Simulation summary

When the (001) surface plane of In2PdLa (space group Cmcm) (In termination above LaPd) is calculated with r2SCAN, the surface relaxation Δz of the outer In atoms (relative to the slab center, outward positive) is -0.16 Å.
When the (010) surface of Tm3Ir (space group Pnma) (ending in Tm over TmIr) is calculated with r2SCAN, the surface relaxation Δz of the outer Tm atoms (relative to the slab center, outward positive) is -0.12 Å.
When the (10-14) surface plane of Ag4SrSb2 (space group R-3m) (Ag termination above Ag and SrSb2) is calculated with r2SCAN, the surface relaxation Δz of the outer Ag atoms (relative to the slab center, outward positive) is -0.46 Å.
We ran r2SCAN+rVV10 on the (100) surface plane of B3 MgSe (a half-occupied layer of Mg termination above Se) and found that its surface relaxation Δz of the outer Mg atoms (relative to the slab center, outward positive) is -1.12 Å.
When the (10-10) surface of ThAl3 (space group P63/mmc) (ending in Th over Al) is calculated with r2SCAN, the surface relaxation Δz of the outer Th atoms (relative to the slab center, outward positive) is -0.28 Å.
When the (001) surface plane of Li2Na2B2O5 (space group Cmcm) (a half-occupied layer of NaO termination above B) is calculated with r2SCAN, the surface relaxation Δz of the outer Na atoms (relative to the slab center, outward positive) is -0.35 Å and the surface relaxation Δz of the outer O atoms (relative to the slab center, outward positive) is -0.71 Å.
When the (001) surface of Ca2AuN (space group Cmcm) (ending in Ca2AuN over Ca2AuN) is calculated with r2SCAN, the surface relaxation Δz of the outer Ca atoms (relative to the slab center, outward positive) is -0.02 Å, the surface relaxation Δz of the outer Au atoms (relative to the slab center, outward positive) is -0.03 Å and the surface relaxation Δz of the outer N atoms (relative to the slab center, outward positive) is -0.13 Å.
When the (001) surface plane of Rh2Sc3Y2 (space group C2/m) (a half-occupied layer of Sc termination above Y) is calculated with r2SCAN, the surface relaxation Δz of the outer Sc atoms (relative to the slab center, outward positive) is -0.22 Å.
We ran r2SCAN on the (110) surface plane of TaMg2N3 (space group Cmc2_1) (MgN termination above MgTaN) and found that its surface relaxation Δz of the outer N atoms (relative to the slab center, outward positive) is 0.08 Å and its surface relaxation Δz of the outer Mg atoms (relative to the slab center, outward positive) is -0.08 Å.
When the (10-14) surface plane of ordered Hf0.5Ti0.5N (space group R-3m) (HfTiN2 termination above HfTiN2) is calculated with r2SCAN, the surface relaxation Δz of the outer N atoms (relative to the slab center, outward positive) is 0.05 Å, the surface relaxation Δz of the outer Hf atoms (relative to the slab center, outward positive) is -0.06 Å and the surface relaxation Δz of the outer Ti atoms (relative to the slab center, outward positive) is -0.17 Å.
When the (001) surface plane of BiGaPt2Zr2 (space group I-42d) (a half-occupied layer of Pt termination above Zr2GaBi) is calculated with r2SCAN, the surface relaxation Δz of the outer Pt atoms (relative to the slab center, outward positive) is -0.43 Å.
When the (110) surface plane of Pd4B (space group C2/c) (Pd termination above Pd, Pd and B) is calculated with r2SCAN, the surface relaxation Δz of the outer Pd atoms (relative to the slab center, outward positive) is -0.14 Å.
We ran r2SCAN+rVV10 on the (10-13) surface plane of CdI2-type SnSe2 (Se termination above Se, Sn and Se) and found that its surface relaxation Δz of the outer Se atoms (relative to the slab center, outward positive) is -0.44 Å.
We ran r2SCAN on the (103) surface of UNi2Ge2 (space group I4/mmm) (ending in Ni over Ge) and found that its surface relaxation Δz of the outer Ni atoms (relative to the slab center, outward positive) is -0.58 Å.
We ran r2SCAN on the (20-1) surface of Ge3Se4 (space group C2/m) (ending in Se over Ge) and found that its surface relaxation Δz of the outer Se atoms (relative to the slab center, outward positive) is 0.05 Å.
When the (001) surface plane of C2H10CdCl4N2 (space group P2_1/c) (HCl termination above H) is calculated with r2SCAN+rVV10, the surface relaxation Δz of the outer Cl atoms (relative to the slab center, outward positive) is 0.00 Å and the surface relaxation Δz of the outer H atoms (relative to the slab center, outward positive) is -0.02 Å.
When the (101) surface plane of Ga2Fe5Si (space group I4/mmm) (a half-occupied layer of Fe termination above a half-occupied layer of Si, a half-occupied layer of Fe and Ga) is calculated with r2SCAN, the surface relaxation Δz of the outer Fe atoms (relative to the slab center, outward positive) is -0.32 Å.
When the (110) surface of YSc4Zn5 (space group P4/mmm) (ending in YSc4Zn5 over YSc4Zn5) is calculated with r2SCAN, the surface relaxation Δz of the outer Y atoms (relative to the slab center, outward positive) is 0.26 Å and the surface relaxation Δz of the outer Sc atoms (relative to the slab center, outward positive) is -0.06 Å.
We ran r2SCAN on the (010) surface plane of SnLa2O2S3 (space group Pnma) (a half-occupied layer of SnS termination above S) and found that its surface relaxation Δz of the outer Sn atoms (relative to the slab center, outward positive) is -0.16 Å and its surface relaxation Δz of the outer S atoms (relative to the slab center, outward positive) is -1.38 Å.
When the (11-20) surface of AlPO4-31 (space group R-3) (ending in O over AlPO) is calculated with r2SCAN, the surface relaxation Δz of the outer O atoms (relative to the slab center, outward positive) is -0.83 Å.
We ran r2SCAN on the (10-10) surface plane of Pt7Ni2 (space group P-31m) (NiPt2 termination above 3 Pt) and found that its surface relaxation Δz of the outer Ni atoms (relative to the slab center, outward positive) is -0.23 Å and its surface relaxation Δz of the outer Pt atoms (relative to the slab center, outward positive) is -0.14 Å.
When the (110) surface plane of Zn6Mo (space group Fm-3m) (a half-occupied layer of Zn termination above MoZn2) is calculated with r2SCAN, the surface relaxation Δz of the outer Zn atoms (relative to the slab center, outward positive) is -0.14 Å.
When the (10-12) surface of BiScRuO6 (space group P-31c) (ending in 2 O over O) is calculated with r2SCAN, the surface relaxation Δz of the outer O atoms (relative to the slab center, outward positive) is -0.08 Å.
We ran r2SCAN on the (001) surface plane of BaLiCsP2O7 (space group P2_1/c) (Cs termination above O) and found that its surface relaxation Δz of the outer Cs atoms (relative to the slab center, outward positive) is -0.29 Å.
We ran r2SCAN on the (001) surface of SrAu2 (space group Imma) (ending in Sr over 2 Au) and found that its surface relaxation Δz of the outer Sr atoms (relative to the slab center, outward positive) is -0.32 Å.
We ran r2SCAN on the (0001) surface plane of Hg2Y (space group P6/mmm) (a half-occupied layer of Hg termination above Y) and found that its surface relaxation Δz of the outer Hg atoms (relative to the slab center, outward positive) is -0.32 Å.
When the (010) surface of CsSb2F7 (space group C2/c) (ending in 2 F over F) is calculated with r2SCAN, the surface relaxation Δz of the outer F atoms (relative to the slab center, outward positive) is -0.08 Å.
When the (111) surface of L12 ZrAl3 (space group Pm-3m) (ending in ZrAl3 over ZrAl3) is calculated with r2SCAN, the surface relaxation Δz of the outer Al atoms (relative to the slab center, outward positive) is 0.20 Å and the surface relaxation Δz of the outer Zr atoms (relative to the slab center, outward positive) is -0.10 Å.
When the (101) surface plane of GaMg2AgTe4 (space group I-42m) (a half-occupied layer of Ag termination above Te) is calculated with r2SCAN+rVV10, the surface relaxation Δz of the outer Ag atoms (relative to the slab center, outward positive) is -1.13 Å.
We ran r2SCAN on the (10-10) surface plane of Pr2O2Se (space group P-3m1) (a half-occupied layer of Se termination above PrO) and found that its surface relaxation Δz of the outer Se atoms (relative to the slab center, outward positive) is 0.12 Å.
When the (110) surface plane of xenotime-type EuAsO4 (2 O termination above EuAs) is calculated with r2SCAN, the surface relaxation Δz of the outer O atoms (relative to the slab center, outward positive) is 0.06 Å.
We ran r2SCAN on the (10-11) surface plane of heazlewoodite (Ni3S2) (NiS termination above Ni) and found that its surface relaxation Δz of the outer S atoms (relative to the slab center, outward positive) is 0.05 Å and its surface relaxation Δz of the outer Ni atoms (relative to the slab center, outward positive) is -0.13 Å.